An O atom (bonded to 1 In, 1 Ga and 2 Zn; 2.94 Å from the defect) at interstitial H (charge -1; as a hydroxyl; nearest metals Zn at 2.6 Å, Zn at 2.7 Å, In at 2.7 Å, Ga at 3.1 Å and Ga at 3.3 Å) in InGaZnO₄ (amorphous) was studied in HSE06 on r2SCAN geometries (remark: such values missed their lab check; a learned potential made the glass; metals trap two of the electrons, and in HSE06 such forms are almost never as stable as charge +1; includes a lasting rearrangement of the glass), where its electric quadrupole coupling constant C_Q of the O-17 nucleus equals 2.24 MHz.
Within PBEsol Born charges, the cell's unreacted O-H bonds (2, held in place) around the step O-H* + O-Hf(C5H5)(NMe2)2* → (O)2Hf(C5H5)(NMe2)* + HNMe2 (earlier: HfCp(NMe2)3 binds at O-H and loses NMe2 as HNMe2) on OH-terminated amorphous SiO₂ (4.1 OH nm⁻²) (1.5 nm² cell) (remark: not checked against measurements; one small patch, and a learned potential made the glass; rough, from few k-points) is found to have a summed IR stretch intensity (before the step, E ⊥ surface) of 16 km/mol.